Q: What does r²SCAN+D3(BJ) give for C<sub>12</sub>H<sub>10</sub>Br<sub>2</sub>ZnN<sub>2</sub>O<sub>4</sub> (space group P-1)?
A: The formation energy per atom is -0.44 eV/atom.

Task: estimate the HSE06 result for Ti<sub>2</sub>SiGeO<sub>8</sub> (space group Pmma).
Answer: formation energy per atom -2.71 eV/atom